Computed values

gas-phase reaction SnF4(NH2Me) → SnF4 + MeNH2 by a collision-limit estimate on ωB97M-V//PBE0-D3(BJ) (remark: not checked against measurements) -> log10 of the upper limit to the high-pressure-limit rate constant (s⁻¹) at 200 °C 3.4, log10 of the upper limit to the high-pressure-limit rate constant (s⁻¹) at 300 °C 5.9, log10 of the upper limit to the high-pressure-limit rate constant (s⁻¹) at 400 °C 7.7
tetragonal (P4mm) KNbO$_{3}$(001) sandwiched between short-circuited Pt(001) electrodes, 17 cation planes thick, ending in KO, fcc Pt strained to fit the film, abrupt single-domain model by r2SCAN+rVV10 (remark: not checked against measurements) -> polarization perpendicular to the film for the geometry of its central layers, taken at zero electric field 27.4 μC cm⁻², electric flux density at the center of the film 26.2 μC cm⁻², out-of-plane strain at the film center relative to bulk with the same in-plane lattice parameters -0.8 %, bulk-averaged out-of-plane polar cation–anion offset Δz$_{bulk}$ 0.14 Å
3C-SiC (F-43m), Cr on Si's site, with the pure elements as reservoirs by r2SCAN with HSE06 band edges (remark: not checked against measurements) -> defect formation energy at mid-gap 2.36 eV, favored charge state for the Fermi level at the gap center 0.00 e
amorphous InGaZnO4 with 6.9 OH per nm², F atom (in F6Mo; bonded to Mo, and to Zn of the surface) of reacted MoF6 (turned into F6MoO (with O from the slab, on In and Zn)), coverage 0.86 per nm² by HSE06 ΔSCF on r2SCAN+rVV10 geometries (remark: not checked against measurements; one small patch, and a learned potential made the glass; the surface is metastable, as it has a lower form; other products may be lower) -> chemical shift ΔE$_{b}$ of the fluorine 1s binding energy relative to fluorine bonded to molybdenum in MoF$_{6}$ vapour -3.29 eV
methyl-terminated amorphous SiO$_{2}$ with residual OH (2.8 Si-CH$_{3}$ and 1.4 OH per nm²), a model of SiOCH, reaction O-H* + RuCp2 → O-Ru(C5H5)* + CpH (RuCp2 = bis(cyclopentadienyl)ruthenium) at a full inhibitor layer of acetic acid (bound by AcOH + OH* → C2H3O2* + H2O; 0.7 per nm²), 1.45 nm² cell by r2SCAN+rVV10 (remark: one patch of a glass that a learned potential made; the slab may have a lower form) -> Bader charge of the reacting O atom at the transition state -1.44 e, Bader charge of the reacting H atom at the transition state 0.41 e, Bader charge of the reacting Ru atom at the transition state 0.82 e, Bader charge of the reacting C atom at the transition state -0.17 e
CH* + O* → OH* + C* on the Rh(211) surface by RPBE//rev-vdW-DF2 (remark: not checked against measurements) -> reaction energy E$_{rxn}$, non-interacting separate adsorbates -0.25 eV
the reaction BHOC(CF3)(CHC(CF3)(O))* → hfac* + BH* on Cu(111), hfac: hexafluoroacetylacetonate by harmonic transition-state theory on RPBE//rev-vdW-DF2 -> lg(k$_{fwd}$/s⁻¹) at 200 °C 9.7, lg(k$_{fwd}$/s⁻¹) at 300 °C 10.5, lg(k$_{fwd}$/s⁻¹) at 400 °C 11.0, log10 k$_{b}$ (s⁻¹ per site, unit coverages) at 300 °C 10.3
F-terminated Si(100)-(2×1) (one F per dimer atom), surface Si atom (bonded to F and 2 Si, and to O of the adsorbate; 1.4 Å below the adsorbate-free surface's top heavy atom; Si-F 1.61 Å, Si-Si 2.35 Å, Si-adsorbate O 1.65 Å) beside reacted H2O2 (split into 2 × OH (on Si)), coverage 0.85 per nm² by r2SCAN ΔSCF on r2SCAN+rVV10 geometries (remark: other products may be lower) -> Si 2p3/2 XPS peak position on a binding-energy scale zeroed at the adsorbate-free surface's vacuum level and calibrated with one measured line 107.72 eV, Si 2p3/2 binding energy shift relative to the substrate peak 2.18 eV, initial-state term of ΔE$_{B}$(Si 2p3/2) relative to the substrate line 1.32 eV, ΔBE_final(Si 2p3/2) vs. substrate peak 0.86 eV
(N$_{2}$)_S in free-standing monolayer 2H-WS$_{2}$ by rev-vdW-DF2 (remark: the same atoms are lower as another defect; not checked against measurements) -> E$_{f}$(q=0), references N$_{2}$ gas and α-S 3.41 eV
the gas-phase dissociative ionization e⁻ + InMe(O2CH) → In(O2CH)⁺ + CH3 + 2 e⁻ by CCSD(T)//ωB97X-D3(BJ) (remark: not checked against measurements) -> thermochemical onset at 0 K 9.82 eV
amorphous In-Ga-Zn oxide (In:Ga:Zn = 3:1:1), In atom (bonded to 5 O; 3.63 Å from the defect) at interstitial H (charge -1; as a hydroxyl; nearest metals In at 2.7 Å, In at 2.7 Å, In at 2.9 Å, In at 3.0 Å and Ga at 3.0 Å) by r2SCAN (remark: such values missed their lab check, which had only other elements; a learned potential made the glass; metals trap two of the electrons, and in HSE06 such forms are almost never as stable as charge +1) -> ¹¹⁵In NQCC (C_Q) -226 MHz, asymmetry parameter of the nuclear quadrupole interaction 0.25
amorphous 2:3:1 indium-gallium-zinc oxide, Ga atom (neighbours O at 1.82, 1.84 and 1.84 Å; nearest metal Ga at 3.16 Å; 1.8 Å from the defect) with the most spin in its sphere at an O vacancy (charge +1; the missing O was bonded to 1 In and 2 Ga; nearest metals Ga at 1.8 Å, In at 2.1 Å, Ga at 2.6 Å, Ga at 3.4 Å and Ga at 3.7 Å) by r2SCAN (remark: not checked against measurements; a learned potential made the glass; this method's Ga and In couplings were 30 to 70% too small in two measured radicals; the isotropic part lacks core polarization; this form is never the stable one in HSE06) -> isotropic average Tr(A)/3 of the ⁶⁹Ga hyperfine tensor 945 MHz, ⁶⁹Ga principal hyperfine coupling (smallest in magnitude) 897 MHz, principal ⁶⁹Ga hyperfine coupling constant of intermediate magnitude 900 MHz, ⁶⁹Ga hyperfine principal value (largest in magnitude) 1039 MHz
gaseous MoOBr by ωB97M-V//PBE0-D3(BJ) -> energy of the broken-symmetry doublet relative to the quartet 35.7 kJ/mol
WNiP2 (P63/mmc), r2SCAN structure by PBEsol + Boltzmann transport with a constant mean free path (remark: the same calculation in r2SCAN missed its lab check) -> apparent carrier density 1/(e·abs(⟨R$_{H}$⟩)) at 295 K 2.25 ×10²² cm⁻³, Hall mobility per nm of mean free path at 295 K 1.41 cm² V⁻¹ s⁻¹
polar Pca2₁ phase of Hf$_{0.5}$Zr$_{0.5}$O$_{2}$ with 3.12 cat.% Ba and compensating vacancies on 1.56% of O sites, stress-free, one quasi-random Zr16Hf15BaO63 cell, uniform polarization reversal through the tetragonal structure by PBEsol (remark: the same calculation in r2SCAN+rVV10 missed its lab check; real films switch at far lower fields) -> forward-switching intrinsic E$_{c}$, from the steepest gradient of the energy–polarization path 11.4 MV/cm, backward-switching intrinsic E$_{c}$, from the steepest gradient of the energy–polarization path 6.1 MV/cm
gaseous AsEt2 by PBE0-D3(BJ) -> permanent electric dipole moment 1.29 D, HOMO level -5.73 eV, calculated frontier orbital energy gap 3.53 eV, zero-point vibrational energy 341.7 kJ/mol, S°(298 K) 366 J/(mol K), harmonic IR peak position of the most intense band 3042 cm^-1
F⁻-induced Si–Si bond scission in the silicon model cluster SiH(SiH$_{3}$)$_{2}$–SiH$_{3}$ in water, 3 further explicit waters, etchant at 1 mol/L, direct path with no adduct by PBE0-D3(BJ)/SMD//B3LYP-D4 (remark: this method missed its lab check) -> overall free-energy barrier ΔG‡ (25 °C, largest climb from the reactants or any earlier minimum) 129.6 kJ/mol, log10 of the Eyring rate constant per bond (s⁻¹) at 25 °C and 1 M etchant -9.9
hydroxylated m-HfO$_{2}$(-111) surface with terminal OH, bridging OH and H$_{2}$O coverages of 2.3, 2.3 and 2.3 nm⁻², O atom (in CHO2; bonded to C; accepting 3 H bonds from O) of reacted HCOOH (split into CHO2 (on Hf) and H (on O)), coverage 0.76 per nm² by HSE06 ΔSCF on r2SCAN+rVV10 geometries (remark: not checked against measurements; other products may be lower) -> chemical shift ΔE$_{b}$ of the oxygen 1s binding energy relative to oxygen bonded to carbon in HCOOH vapour -2.02 eV
TiO$_{2}$/GeO$_{2}$ superlattice (rutile phase, (001) stacking), 3 and 1 cation planes in turn, stress-free, space group Amm2, the ideal rutile cell's axes a ≤ b by PBEsol (remark: not checked against measurements; the cell is polar, so this may be a frozen ferroelectric's response; undoped rutile TiO2 comes out much too soft) -> P$_{ionic}$ from formal oxidation states 16.9 μC cm⁻²
beta-Si3N4 (P63/m), C on Si's site next to C on Si's site, charge -2, Cs symmetry, local vibrational mode: the 3rd highest of 3 found about its light atoms, in a phonon gap by PBEsol at r2SCAN's lattice (remark: its lab check passed, but had no case like this; further local modes may be missing; may lie within the host's longitudinal optical band) -> harmonic frequency calculated in the 84-atom host supercell with one k-point 750 cm^-1
layered hexagonal (held flat) GaN with Sc on 8.33% of the cation sites, clamped to the wurtzite phase's (0001) plane at -3% biaxial strain, one quasi-random Ga44Sc4N48 cell by PBEsol (remark: not checked against measurements) -> unit-cell dimension a 3.114 Å, lattice constant c 5.863 Å
HfZrO4 (P21), P on O's site, an ordered alloy, on the 2a site with 2 Zr + 1 Hf + 1 O neighbours at a mean 2.21 Å by DD-RSH-CAM -> nearest-neighbour distance d$_{NN}$ of P (neighbour: Zr), charge -1 2.38 Å, displacement of P from the lattice site in charge state -1 0.61 Å
gas-phase dissociation RhMe(CO)⁺ → Rh(CO) + CH3⁺ by ωB97M-V//ωB97X-D3(BJ) (remark: not checked against measurements; unsure, as CCSD(T) disagrees) -> E$_{diss}$ at 0 K 4.20 eV
CsCl-structure IrAl(110) / 7-plane N-terminated rock-salt TaN(111) / CsCl-structure IrAl(110), listed from the bottom up, matched at 8:12:8 surface cells, strained by up to 3.2%, each crystal's close-packed rows turned from the last one's by 7° then 7° by r2SCAN (remark: an idealized interface; a layer is distorted or partly rebuilt; a lower structure may exist) -> area-normalized net Bader charge of the bottom IrAl slab 4.3 e/nm², electrons lost per unit area by the TaN (Bader analysis, negative if gained) -8.7 e/nm², Bader-partitioned net charge per unit area of the upper IrAl 4.3 e/nm²